First-principles data

## Na₃SbS₄ in C2, No. 5, (110) slab
LDA results
surface energy: 0.30 J/m²

## TiHf₂O₆ in P2₁/c, No. 14
r²SCAN results
density: 8.31 g/cm³
energy above competing phases: 33 meV/atom
cohesive energy: 7.44 eV/atom

## CoWP in Pnma, No. 62, (210) slab, spin-paired calculation
r²SCAN results
work function: 4.62 eV

## Zn₄Ba₄Ge₁₉ in R3, No. 146
r²SCAN results
density: 5.81 g/cm³
cohesive energy: 3.57 eV/atom

## Nb₃KO₈ in Pmmn, No. 59
HSE06 results
calculated least direct gap: 4.42 eV
density: 3.96 g/cm³

## Sn₄Zr₅ in P6₃/mcm, No. 193
r²SCAN results
density: 7.69 g/cm³
energy above competing phases: -38 meV/atom
cohesive energy: 5.26 eV/atom
states at Fermi level: 0.48 per eV per atom

## Bi₁₇GdSb₆TeSe₃₅ in Pm, No. 6
r2SCAN+rVV10 results
remark: the magnetic order is undecided
magnetic moment: 0.12 μB per atom

## Al₂TeO₆ in P321, No. 150
HSE06 results
magnetic moment: 0.00 μB per atom

## Rh₂Te₃ in R3̄c, No. 167
r²SCAN results
shear modulus: 45 GPa
Young's modulus: 118 GPa

## WKO₃ in P6₃/mmc, No. 194, (101̄2) slab
r²SCAN results
surface energy: 1.08 J/m²

## L21 AlTiFe₂
r²SCAN results
formation energy: -0.26 eV per atom

## CuTcO4 in Fd-3m
r2SCAN+U results
shear modulus: 13 GPa
Young's modulus: 37 GPa